First-principles data

wurtzite InN (P63mc), Cl on N's site, with the pure elements as reservoirs by r2SCAN with HSE06 band edges (remark: an unsure finite-size correction; not converged with the cell's size; not checked against measurements) => defect formation energy at mid-gap -2.39 eV, favored charge state for the Fermi level at the gap center 2 e